First-principles data

r²SCAN+SOC run on TaPd₂In (space group P4/mmm) finished: mean atomic volume = 17.3 Å^3/atom